First-principles data

Zr2Rh2PbBi (P-4m2) | r²SCAN | bulk modulus K 131 GPa
MnP-type zirconium monotelluride | GGA-PBE | bulk modulus K 88 GPa